* Sc-doped antipolar orthorhombic Pbca HfO2 with 6.25% Sc on the cation sites and 1.56% charge-compensating O vacancies on the O sites, clamped to the polar phase's (111) plane at -3% biaxial strain, in its own lowest orientation, one quasi-random Hf30Sc2O63 cell: r2SCAN+rVV10 mean net Bader charge of Sc 2.10 e, mean net Bader charge of Hf 2.72 e, mean net Bader charge of O -1.36 e
* amorphous oxide of In and Ga in the atomic ratio 3:1, In atom (bonded to 6 O; 3.27 Å from the defect) at an O vacancy holding two H (charge +2; as one H on metal and a hydroxyl; the missing O was bonded to 2 In and 2 Ga; nearest metals Ga at 1.8 Å, In at 2.4 Å, Ga at 2.4 Å, In at 2.4 Å and Ga at 3.4 Å): LAK on r2SCAN geometries (remark: such values missed their lab check, which had only other elements; a learned potential made the glass) ¹¹⁵In NQCC (C_Q) 258 MHz
* adsorbate-free W (110) facet, C atom (bonded to H and 2 C, and to W of the surface) of intact adsorbed ZrCp(NMe2)3, coverage 0.88 per nm²: RPBE ΔSCF on r2SCAN+rVV10 geometries (remark: its lab check passed, but had no case like this; partly dissociated, with a bond stretched by over 18%) C 1s core-level binding energy relative to E_F (calibrated against one experimental peak) 283.95 eV
* aqueous Ti-O scission with H2O2 as the etching species (no O-O cleavage, Ti(OH)2F-OTi(OH)3 cluster for TiO2), 3 further explicit waters, etchant at 1 mol/L, a path on which the metal first binds the new group: ωB97M-V/SMD//B3LYP-D4 (remark: this method missed its lab check; the metal has fewer neighbors than in many solids, so may react far more easily than its film; the metal may hold too few waters; ωB97M-V's barriers on metals are below measured ones; forms with a further bridge, which can be much lower, were left out) maximum Gibbs energy rise from the reactants or any minimum to a later transition state at 25 °C 49.3 kJ mol⁻¹, per-bond log10 TST rate (rate in s⁻¹) for 1 M etchant at T = 25 °C 4.2
* reaction 3 Ni(iPr-amd)2(g) + AlCl3(g) + 3/2 H2(g) → Ni3Al(s) + 3 HiPr-amd(g) + 3 CH3CHCH2(g) + 3 CH3CCH(g) + 3 CH3CN(g) + 3 HCl(g) + 3 NH3(g), HiPr-amd: N,N'-diisopropylacetamidine, iPr-amd: N,N'-diisopropylacetamidinate: optB88-vdW//rev-vdW-DF2 (remark: this method missed its lab check, putting depositions too far uphill) ΔE_rxn (electronic) 10.01 eV, Gibbs free energy of reaction at 200 °C and 1 bar partial pressure of each gas -1.44 eV, Gibbs free energy of reaction at 300 °C and 1 bar partial pressure of each gas -3.61 eV, Gibbs free energy of reaction at 400 °C and 1 bar partial pressure of each gas -5.77 eV
* amorphous oxide of In and Zn in the atomic ratio 2:1, O atom (neighbours In at 2.14 Å (which has 5 O), In at 2.19 Å (5 O), In at 2.24 Å (6 O), In at 2.28 Å (6 O)), defect-free, quenched sample 1, 1 eV broadening, energy scale calibrated to ZnO's measured peak: r2SCAN with a full core hole (remark: such values missed their lab check; a learned potential made the glass) O K-edge XANES onset energy at σ = 0.25 Mb 531.66 eV, spectral centroid E_c of the oxygen K-edge absorption in the range 528 to 548 eV 538.07 eV, location of the 1st of 3 maxima in the O K-edge absorption cross-section 534.1 eV, position of the 2nd of 3 oxygen K-edge absorption peaks 536.9 eV, O K-edge XAS peak energy E_peak (3rd of 3) 542.5 eV
* clean wurtzite ZnO(10-10), ordered monolayer of the thiol C11H24OS (R-SH → RS* + H*, R = 11-hydroxyundecyl, H* on a surface anion), 4.47 molecules per nm², 3 per cell: rev-vdW-DF2 (remark: not checked against measurements) reaction energy per molecule relative to the uncoated surface and gas-phase molecules (negative = favorable) -2.71 eV, area-normalised energy of reaction between the uncoated substrate and the vapour (negative when exothermic) -12.1 eV/nm²
* SiH2CH3 adsorbed on Si-terminated TaSi2(10-12) precovered with 6.5 I per nm², 1.53 nm² cell: r2SCAN+rVV10//rev-vdW-DF2 (remark: the same calculation in rev-vdW-DF2 missed its lab check on clean surfaces; an adsorbed state may be short-lived; the search may have missed a lower arrangement of the layer) formation energy taking CH4(g), SiH4(g) and H2(g) as reference states 0.60 eV, adsorption energy difference from the bare surface (positive if weaker) 1.50 eV
* CH3CH2I* → CH2CH2I* + H* on Ru(0001) precovered with 2.0 CH2CHCHCH2/nm², 1.02 nm² cell: harmonic transition-state theory on r2SCAN+rVV10//rev-vdW-DF2 (remark: the same calculation in rev-vdW-DF2 missed its lab check on clean surfaces' barriers; any barrier to entering the layer is left out; the saddle is mainly another motion than the bond's breaking; further bonds break past the saddle) log₁₀ of the reaction probability per gas-surface collision at 300 °C, without blocking by the layer 0.0
* HfZrO4 (space group Pc), Sc on Hf's site next to a vacancy of O, on the O site with 2 Hf + 2 Zr neighbours at a mean 2.19 Å, net spin 1 μB at charge -2 and 0 μB at charge -3, in a metastable form at charge -3: DD-r2SCAN (remark: the pair isn't bound at some charges; such values missed their lab check) vertical photoionization energy for electron emission from charge state -3 1.10 eV
* unpassivated (110) face of rutile-structured TiO2, ordered monolayer of the alcohol C4H10O (R-OH → RO* + H*, R = butyl, H* on a surface anion), 3.49 molecules per nm², 2 per cell: r2SCAN+rVV10 on rev-vdW-DF2 geometries (remark: this kind of calculation missed its lab check; sensitive to the slab's thickness; such changes were mostly too negative; protons moved, so the layer isn't quite the equation's product) WF shift vs. uncoated substrate (flat-band vacuum-level step) -1.62 eV
* solid Ga(C7H14NOS)3 (C7H14NOS has SMILES CC(C)N(C(=O)[S-])C(C)C), molecular crystal, space group P-1, 2 formula units per primitive cell, hypothetical packing copied from the In analogue: rev-vdW-DF2 (remark: this method missed its lab check on differences between like compounds) zero-point energy change on sublimation -3.9 kJ mol⁻¹
* fivefold site of CrF3(01-12), reaction Cr(acac)3* → Cr vacancy + Cr(acac)3(g) at a top Cr atom (originally bonded to 5 F), 1.27 nm² cell: RPBE//r2SCAN+rVV10 (remark: not checked against measurements; a state may be metastable; crowded by its periodic images; includes a rearrangement of the surface; its electronic state is in doubt) etch product desorption energy -0.25 eV
* deposition of MoSi2(s) from Mo(PF3)6(g) and 2 SiH3CH3(g), releasing 6 PF3(g), 2 H2(g) and 2 CH4(g): rev-vdW-DF2 (remark: this method missed its lab check, putting depositions too far uphill) Gibbs free energy of reaction at 200 °C and 1 bar partial pressure of each gas -4.50 eV, Gibbs free energy of reaction at 300 °C and 1 bar partial pressure of each gas -5.51 eV, Gibbs free energy of reaction at 400 °C and 1 bar partial pressure of each gas -6.50 eV
* elementary step SiH2Cl2* → SiH2Cl* + Cl* on the Ni/Si-terminated NiSi(111) surface precovered by 1.9 Me-amd nm⁻², 1.54 nm² cell, Me-amd: N,N'-dimethylacetamidinate: r2SCAN+rVV10//rev-vdW-DF2 (remark: the same calculation in rev-vdW-DF2 missed its lab check on clean surfaces' barriers; the layer rearranges into a higher form than its reference, and a lower one may exist; the search may have missed a lower arrangement of the layer; getting through the layer probably has a higher barrier; an earlier saddle may be higher; the top lies below the separated reactants or products) E_TS − E(separately adsorbed products) 0.83 eV
* m-HfO2, strontium-on-hafnium substitution neighboring interstitial lithium (Sr_Hf–Li_i), charge 0, spin 1/2, about C1 symmetry, nucleus: O with 3 Hf at 2.03 to 2.13 Å, 2.77 Å from the atom with the most spin: r2SCAN on HSE06 geometries (remark: this charge is never the stable one; the sign means little, as η is near 1) ¹⁷O NQCC -0.57 MHz
* alpha-quartz SiO2 (space group No. 154), gallium-on-silicon substitution neighboring interstitial lithium (Ga_Si–Li_i), charge -1, spin 1/2, about C1 symmetry, nucleus: O with 1 Si at 1.58 Å, 1 Li at 1.82 Å and 1 Ga at 2.01 Å, 2.01 Å from the atom with the most spin: HSE06 (remark: this charge is never the stable one) ¹⁷O A-tensor eigenvalue of smallest magnitude -30.3 MHz, oxygen-17 hyperfine interaction tensor eigenvalue with the middle absolute value -30.5 MHz, largest-magnitude principal value of the ¹⁷O hyperfine tensor -34.6 MHz, core spin-polarisation contribution to A_iso(¹⁷O) 0.25 MHz
* oxidative addition reaction IrH(CO)3 + Si2H6 → IrH(SiH3)2(CO)3 in the gas phase: r2SCAN-D4//ωB97X-D3(BJ) (remark: the same calculation in ωB97M-V missed its lab check on transition metals' reaction enthalpies) heat of reaction ΔH at 298 K -143.7 kJ mol⁻¹
* cristobalite-like GeSe2 (space group No. 122), interstitial lithium (Li_i): HSE06 (remark: this charge state isn't settled) d_min(Li–Se), q = -1 2.53 Å
* CH3CH2O on EtCp-precovered Rh(111) (1.9 EtCp/nm²), 1.57 nm² cell: rev-vdW-DF2 (remark: this method missed its lab check on clean surfaces) formation energy taking CH4(g), H2O(g) and H2(g) as reference states 1.42 eV
* intermediate in the aqueous cleavage of the Si-O bond of Si(CF3)(OH)2-OSiH3 (a cluster model of a low-k film or a silane's monolayer) by F⁻, 3 further explicit waters, etchant at 1 mol/L, associative path; at this point: adduct: B3LYP-D4/C-PCM internuclear distance of the scissile Si–O bond to the leaving group 1.676 Å, new Si–F bond length 1.734 Å, bond angle between the newly attached and departing groups 91 deg
* monolayer CuInP2Se6 in the CuInP2S6 structure, at -2% biaxial strain, uniform polarization reversal at fixed lattice, starting with the dipole pointing up, s is the path length over all atoms: r2SCAN+rVV10 (remark: not checked against measurements) electrostatic potential jump across the slab at s = 0.36 Å, top minus bottom vacuum 0.32 V, electrostatic potential jump across the slab at s = 0.74 Å, top minus bottom vacuum 0.21 V, electrostatic potential jump across the slab at s = 1.05 Å, top minus bottom vacuum 0.12 V, electrostatic potential jump across the slab at s = 1.47 Å, top minus bottom vacuum 0.01 V, electrostatic potential jump across the slab at s = 1.69 Å, top minus bottom vacuum 0.02 V, electrostatic potential jump across the slab at s = 1.94 Å, top minus bottom vacuum 0.00 V
* hydroxylated β-Ga2O3(010), with 5.8 terminal OH and 5.8 bridging OH per nm², reaction O-InCl2* + H2O → O-InCl(OH)* + HCl (co-reactant's ligand exchange; following O-H* + InCl3 → O-InCl2* + HCl; the grafted In is bonded to one O and two OH of the surface), 1.37 nm² cell: r2SCAN+rVV10 zero-point correction to E_a from the adsorbed state -0.13 eV, ZPE correction to the apparent activation barrier, measured from the separated reactants -0.01 eV, change in zero-point energy on adsorption, before reaction 0.12 eV, change in the reaction energy on including ZPE, for separated reactants going to separated products -0.04 eV
* corundum (Al2O3), hafnium-on-aluminum substitution neighboring an aluminum vacancy (Hf_Al–V_Al), charge 0, spin 1, about C1 symmetry, nucleus: Al with 6 O at 1.83 to 1.96 Å, 1.88 Å from the atom with the most spin: DD-PBE0 on HSE06 geometries (remark: the isotropic part lacks core polarization) ²⁷Al Fermi contact coupling A_iso -9.99 MHz, b(²⁷Al) = (A_∥ − A_iso)/2 0.71 MHz
* m-ZrO2, cadmium-on-zirconium substitution (Cd_Zr), charge -1, spin 1/2, about C1 symmetry, nucleus: O with 2 Zr at 2.10 to 2.15 Å, 1 O at 2.39 Å and 1 Cd at 2.48 Å, with the most spin: DD-PBE0 on HSE06 geometries (remark: this charge is never the stable one) ¹⁷O Fermi contact term -38.8 MHz, ¹⁷O dipolar hyperfine coupling T (A∥ = a_iso + 2T) -108 MHz, ¹⁷O NQCC -12.7 MHz, N↑ − N↓ in the atom's Voronoi cell 0.700 electrons
* Ni(111) (clean surface), ordered monolayer of the phosphonic acid C11H23O3P (R-PO(OH)2 → RPO3H* + ½ H2, R = undec-10-enyl), 3.85 molecules per nm², 1 per cell: rev-vdW-DF2 number of gauche defects in the chains 0 per cell, mean number of adsorbate–substrate bonds 2 per molecule, average O–Ni bond length (molecule–surface) 1.98 Å
* a-InGaZnO (In:Ga:Zn = 5:1:3), O atom (bonded to 1 In, 1 Ga and 2 Zn at 1.87 to 2.24 Å), defect-free, quenched sample 6: r2SCAN (remark: such values missed their lab check; a learned potential made the glass) ¹⁷O C_Q -1.95 MHz, EFG asymmetry parameter η 0.46
* wurtzite AlN, yttrium-on-aluminum substitution neighboring a nitrogen self-interstitial (Y_Al–N_i), charge +2, C1 symmetry: RPBE at r2SCAN's lattice length of the defect's N-N bond 1.216 Å
* FeAl (space group No. 221): RPBE cell length a 2.890 Å [experiment: a = 2.903 Å (CsCl type)]
* diamond cubic Si, substitutional carbon impurity neighboring a substitutional indium impurity (C_Si–In_Si), net spin 1 μB at charge 0 and 0 μB at charge -1: HSE06 (remark: depends on the cell's size) generalized coordinate change ΔQ, charge states 0/-1 0.89 amu^½ Å, max. atomic displacement, 0/-1 0.06 Å
* gaseous TeH(NHMe), name: hydrido(methylamido)tellurium: G0W0@ωB97X-D3(BJ)//ωB97X-D3(BJ) electron binding energy of occupied level 1, numbered downward from the highest with degenerate levels taken together 8.4 eV
* reaction IrCp(CO)2* → Ir(CO)2* + (Cp)* on Ir(211) precovered with 5.5 H per nm², 1.82 nm² cell: r2SCAN+rVV10//rev-vdW-DF2 (remark: the same calculation in rev-vdW-DF2 missed its lab check on clean surfaces' barriers; the saddle is mainly another motion than the bond's breaking) energy of the activated complex relative to the reactant in the gas phase -4.08 eV